r2SCAN0 gives rock-salt vanadium monoxide a formation energy of -2.95 eV per atom. As measured, VO (Fm-3m) has a formation enthalpy of -426.8 kJ/mol, or -2.2116 eV/atom (298 K).
r2SCAN + SOC gives tetragonal Ga2CuIr4Ni in P4/mmm a magnetic anisotropy constant of 0.86 MJ/m³, a magnetic anisotropy energy of 0.57 meV per magnetic atom, a magnetic anisotropy field of 9.0 T, a magnetic hardness parameter of 4.31 and a bound on the energy product of 12 kJ/m³.
r²SCAN predicts that tetragonal Ir6CoMn in P4/mmm has a quadrupole coupling size (Co) of 3.18 MHz and a highest NQR line (Co) of 0.682 MHz.
r2SCAN with HSE06 band edges predicts that a Ge_{i} center in ilmenite-type magnesium metagermanate (remark: further charges may be stable) has a transition level above valence band (+4/+2) of 3.32 eV, a transition level below conduction band (+4/+2) of 2.61 eV, a transition level above valence band (+2/0) of 4.64 eV and a transition level below conduction band (+2/0) of 1.29 eV.
r²SCAN gives Mg5Pt4Zn4 in I4/m a field gradient Vzz (Pt) of 8.83 ×10²¹ V/m² and a field gradient's asymmetry (Pt) of 0.86.
r²SCAN gives NiAs-type TiSb in P63/mmc a rms displacement along one axis at 0 K (Ti) of 0.045 Å and a rms displacement along one axis at 0 K (Sb) of 0.036 Å.
r2SCAN + SOC predicts that tetragonal In2Co3Mg in P4/mmm has a magnetic anisotropy constant of 0.77 MJ/m³ and a magnetic anisotropy energy of 0.15 meV per magnetic atom.
r²SCAN gives BaTbNpO6 in P-31c (remark: 4f levels left out) a formation energy with spin-orbit coupling of -3.227 eV/atom.